HfSeTe in P2/m, monoclinic, under uniaxial strain of +1.2% in the [100] direction; PBE+D3(BJ); volume: 26.9 A^3/atom
Ir4ZnMgO8 in F-43m, cubic; DFT (PBEsol) (remark: doubtful); directionally averaged hole effective mass (harmonic mean): 3.579 mₑ
magnesium silicon nitride (MgSiN2) in P3m1, trigonal; GW (G0W0 from PBE); computed energy band gap: 3.15 eV; vs lab value: MgSiN2 (Pna21): band gap 5.6 eV (X-ray emission and absorption)
Hf2LaKO6 in I-42m, tetragonal; DFT (PBEsol); volume: 13.5 A^3/atom